Crystal, Space group, System, Functional, Remark, Result
AuMo2, "I4/mmm, tetragonal", 15 GPa, DFT (PBEsol), -, volume 14.9 Å³/atom
Mn3NbTi2, "P4/mmm, tetragonal", -2.25% strain applied along the [001] axis, DFT (PBEsol), doubtful: two programs disagree under PBEsol, refractive index at 589 nm 4.762; extinction coefficient at 589 nm 4.179
MgSe4TeZn4, "R3m, rhombohedral", -, MACE-MPA-0+D3(BJ) (machine-learned potential), -, shear modulus (Hill average) 18.62 GPa; Young's modulus (Hill average) 50.18 GPa; elastic constant C11 86.04 GPa; elastic constant C12 39.08 GPa; elastic constant C13 34.34 GPa; elastic constant C33 107.0 GPa
Ba2BrSb, "R-3m, rhombohedral", -, DFT (PBEsol), -, lowest optical phonon at the zone centre (negative if imaginary) 63.31 cm⁻¹
LiPt5, "P4/mmm, tetragonal", -, LDA (VWN), -, density of states within about 0.2 eV of the Fermi level 1.386 states/eV per atom
WNi7, Fm-3m, -, hybrid DFT (HSE06), "doubtful: the run may have ended in a false, metastable or unconverged electronic or spin state", density of states within about 0.2 eV of the Fermi level 0.525 states/eV per atom; spin polarisation near the Fermi level -24.43 %; largest spin moment on one atom 1.167 μB
TiSe2, P63mc, at 3 GPa, GFN1-xTB (tight binding), doubtful: it relaxed to a cell whose proportions differ from the given one's by over 8%, density of states within about 0.2 eV of the Fermi level 2.087 states/eV per atom
CaBi2ZrO6, R3, -, DFT (PBEsol), -, energy of formation -2.33 eV/atom